First-principles data

When Zn substituting for Cu (Zn_{Cu}) in Rh₂Cu (P3̄m1, #164) (1 in 9) is calculated with PET-OMat-S (machine-learned potential), the substitution energy is -0.69 eV.

When Si substituting for C (Si_{C}) in Zr₃C₂S (P6₃/mmc, #194) (1 in 16) is calculated with SevenNet-0 (machine-learned potential), the substitution energy is 1.87 eV.

We ran rMS-RPBEl on N substituting for O (N_{O}) (1-fold site) in BaSrS₂O₈ (P3̄m1, #164) (1 in 24) (remark: doubtful: it includes the strain energy of another functional's geometry) and found that its substitution energy is 5.17 eV.

When Se substituting for I (Se_{I}) (site 2 of 5) in niobium(V) iodide (NbI₅) (P2₁/c, #14) (1 in 20) is calculated with rVV10, the substitution energy is 1.23 eV.

When I substituting for Se (I_{Se}) (site 1 of 2) in Y₄AsSe₃ (Cmmm, #65) (1 in 12) is calculated with PET-MAD-S 1.6 (machine-learned potential), the substitution energy is 2.37 eV.

When Zr substituting for Sr (Zr_{Sr}) in SrY₃Zn₄ (P4/mmm, #123) (1 in 4) is calculated with hybrid DFT (HSE06), the substitution energy is -0.05 eV.

We ran DFT (r2SCAN) on Se substituting for N (Se_{N}) in Ga₄NP₂As (Pm, #6) (1 in 4) and found that its substitution energy is -0.84 eV.

When Bi substituting for S (Bi_{S}) in 1T-titanium disulphide (1 in 18) is calculated with r2SCAN+SOC (remark: doubtful: it includes the strain energy of another functional's geometry), the substitution energy is 2.18 eV.

When In substituting for Hg (In_{Hg}) in mercury(II) sulfide (HgS) (P4₂/mnm, #136) (1 in 16) is calculated with PET-OMat-S (machine-learned potential), the substitution energy is -1.14 eV.

We ran optB88-vdW on Ta substituting for Hf (site 2 of 2) in Hf2ZrTi3N6 (P3m1) (1 in 8) (remark: doubtful: it includes the strain energy of another functional's geometry) and found that its substitution energy is 1.08 eV.

When Cd substituting for Ir (Cd_{Ir}) in K₂NaIrH₆ (Fm3̄m, #225) (1 in 4) is calculated with DFT (r2SCAN), the substitution energy is 4.54 eV.

When C substituting for P in Ba2ScP2 (C2/c) (1 in 12) is calculated with MS0 (remark: doubtful: it includes the strain energy of another functional's geometry), the substitution energy is 3.30 eV.

When Sb substituting for Sn (Sb_{Sn}) (site 4 of 4) in Ag₉Cu₃Sn₄ (Pm, #6) (1 in 8) is calculated with DFT (PBEsol), the substitution energy is 0.26 eV.

When Pb substituting for Ge (Pb_{Ge}) in orthorhombic calcium metagermanate perovskite (1 in 8) is calculated with DFT (r2SCAN), the substitution energy is 3.60 eV.

When I substituting for Te (I_{Te}) (site 2 of 2) in Y₃SnTe₂ (C2/c, #15) (1 in 12) is calculated with PET-OMat-S (machine-learned potential), the substitution energy is 1.13 eV.

When Pb substituting for In (Pb_{In}) (site 2 of 2) in La₉In₃N₂ (P3̄m1, #164) (1 in 6) is calculated with DFT (PBEsol), the substitution energy is -0.36 eV.

When Al substituting for Sn (Al_{Sn}) in L21 ZrRu₂Sn (1 in 8) is calculated with OFR2 (remark: doubtful: it includes the strain energy of another functional's geometry), the substitution energy is -0.52 eV.

We ran DFT (PBEsol) on Au substituting for Pd (Au_{Pd}) (12-fold site) in YPd₅Si (P4/mmm, #123) (1 in 20) and found that its substitution energy is 0.29 eV.

We ran DFT (r2SCAN) on P substituting for N (P_{N}) in Ca₃WN₃ (P6₃/m, #176) (1 in 12) and found that its substitution energy is 1.11 eV.

When O substituting for S (O_{S}) in CuHfNS (R3̄m, #166) (1 in 8) is calculated with r2SCAN+rVV10, the substitution energy is -0.75 eV.

We ran PET-MAD-S 1.6 (machine-learned potential) on Nb substituting for Re (Nb_{Re}) (site 1 of 2) in Re₃MoO₁₂ (Pmmm, #47) (1 in 6) and found that its substitution energy is -3.06 eV.

We ran PET-OMat-S (machine-learned potential) on Ni substituting for Zn (Ni_{Zn}) (14-fold site) in Pd₄Zn₂GaSn (P4/mmm, #123) (1 in 8) and found that its substitution energy is 0.48 eV.

When Na substituting for Sr (Na_{Sr}) in Sr₂NiTaO₆ (I4/m, #87) (1 in 8) is calculated with DFT (PBEsol), the substitution energy is 3.68 eV.

We ran rev-vdW-DF2 on W substituting for Nb (W_{Nb}) in NbNi₅ (F4̄3m, #216) (1 in 4) (remark: doubtful: it includes the strain energy of another functional's geometry) and found that its substitution energy is 1.17 eV.